DFT results

r²SCAN predicts that AgTe3 (R-3m) has a crystal density of 7.22 g/cm^3, an energy above the lowest-energy combination of other phases of 96 meV/atom, an E$_{coh}$ of 2.36 eV per atom and a D(E$_{F}$) of 0.61 per eV per atom.
r²SCAN predicts that Ge$_{7}$Te$_{8}$ (Fm$\bar{3}$m, no. 225) has a crystal density of 6.24 g/cm^3, an energy above the lowest-energy combination of other phases of 79 meV/atom, an E$_{coh}$ of 3.00 eV per atom and a D(E$_{F}$) of 0.37 per eV per atom.
r2SCAN+rVV10 predicts that Cs$_{2}$P$_{7}$Tl (Cm, no. 8) has a crystal density of 3.86 g/cm^3, an energy above the lowest-energy combination of other phases of 31 meV/atom and an E$_{coh}$ of 3.23 eV per atom.
r²SCAN predicts that Hg$_{2}$In$_{4}$MnPb$_{2}$ (C2/m, no. 12) has a crystal density of 9.64 g/cm^3, an E$_{coh}$ of 2.11 eV per atom and a D(E$_{F}$) of 0.41 per eV per atom.
r2SCAN+rVV10 gives As$_{3}$GaHgSi$_{5}$ (P1, no. 1) a crystal density of 4.83 g/cm^3, an energy above the lowest-energy combination of other phases of 73 meV/atom and an E$_{coh}$ of 3.76 eV per atom.
r²SCAN gives B$_{6}$C$_{6}$Li$_{5}$ (P$\bar{3}$1m, no. 162) a crystal density of 2.08 g/cm^3, an energy above the lowest-energy combination of other phases of 57 meV/atom, an E$_{coh}$ of 5.68 eV per atom and a D(E$_{F}$) of 0.21 per eV per atom.
r2SCAN+U gives Mg$_{2}$NaO$_{12}$Pb$_{2}$V$_{3}$ (I4$_{1}$/acd, no. 142) a crystal density of 5.35 g/cm^3 and an energy above the lowest-energy combination of other phases of -10 meV/atom.
r²SCAN predicts that GaIn$_{3}$K$_{4}$P$_{4}$ (Pm, no. 6) has a crystal density of 3.41 g/cm^3, an energy above the lowest-energy combination of other phases of 13 meV/atom and an E$_{coh}$ of 2.77 eV per atom.